| Compound | Symmetry | Case | Functional | Result |
|---|---|---|---|---|
| La2CuP2O | C2/m | -1.5% biaxial strain in the (001) plane | MACE-MPA-0 (machine-learned potential) | E$_{strained}$ − E$_{unstrained}$ 5.090 meV/atom; direction-averaged in-plane stress σ$_{ip}$ (positive for tension) -2.765 GPa |
| Sc$_2$AlN$_3$ | Cmc2$_1$ | - | DFT-PBEsol | volume 12 A^3/atom |
| BTe$_3$O$_3$F$_{15}$ | P6$_3$/m | (0001)-plane biaxial strain: -3% | evGW0@r2SCAN | theoretical band gap 9.7 eV |
| LiNbIrAl | F-43m | - | RPA@r2SCAN | formation energy per atom -0.7 eV per atom |
| Ru$_3$PtAl$_4$ | R$\bar{3}$m | +1.5% biaxial (0001) strain at constant perpendicular cell length | DFT (r2SCAN) | mean nearest-neighbour distance 2.571 Å; distance from ruthenium to the closest atom in its first coordination shell 2.529 Å; longest Ru–neighbour distance in the first coordination sphere 3.053 Å |
| CoTeI | P2$_1$/m | - | PBEsol+DMFT | largest screened d-shell local moment in the paramagnetic phase 0.102 Bohr magnetons; highest instantaneous on-site magnetic moment of the d electrons 1.349 Bohr magnetons |
| NpCuSe2 | P21/c | - | OFR2 | max. atomic spin moment m$_s$ 3.832 Bohr magnetons |
| SiCl$_4$ | I$\bar{4}$3m | at 0.5 gigapascals | G0W0+BSE | binding energy of the lowest zero-momentum exciton 2.770 eV; lowest dipole-allowed exciton energy 7.915 eV; refractive index at 589 nm including excitonic effects 1.568 |